Calculated properties

Q: What does HSE06 on r2SCAN geometries give for an O atom (bonded to 1 In and 2 Ga; 2.65 Å from the defect) at interstitial H (charge +1; as a hydroxyl; nearest metals Zn at 2.3 Å, Zn at 2.5 Å, Ga at 2.7 Å, Ga at 3.0 Å and In at 3.0 Å) in melt-quenched amorphous InGaZnO$_4$ (quench rate 270 K/ps) (remark: such values missed their lab check; a learned potential made the glass)?
A: The ¹⁷O quadrupolar coupling constant C_Q is 4.64 MHz.

Task: estimate the RPBE//rev-vdW-DF2 result for the reaction Al(N(CH3)2)I* → AlI* + N(CH3)2* on Al/Cu-terminated θ-CuAl2(101) (remark: this method puts whole depositions too far uphill).
Answer: reaction energy at infinite separation of the adsorbed species 0.04 eV

Q: What does r2SCAN+rVV10 give for the band of the skeletal bend at N bonded to two C and two Mo (mixed with the rock of CH3 bonded to N; symmetric Mo-N stretch of N bonded to two C and two Mo; one mode per cell) at the reacting site before the step NMe2* → MeN=CH2* + H* (earlier: NMe2 is adsorbed alone) on bare Mo(110) (1.1 nm² cell) (remark: not checked against measurements)?
A: The IR intensity per cell with the field normal to the surface is 0.0 km/mol.

Q: What does LAK ΔSCF on r2SCAN geometries give for an N atom (bonded to 5 Ti at 2.01 to 2.11 Å; 2.2 Å from the defect's centre; 2.0 Å into the electrode from the electrode's outer plane) at a Ti vacancy (4.2 Å into the electrode from the electrode's outer plane) in a stack of monoclinic HfO$_2$(010) slab contacted on both sides by TiN(001) (remark: atoms' shifts narrowly missed their lab check; one small model of the interface; the stack has a lower, rebuilt form)?
A: The N 1s BE shift vs. the same atom without the defect is -0.61 eV.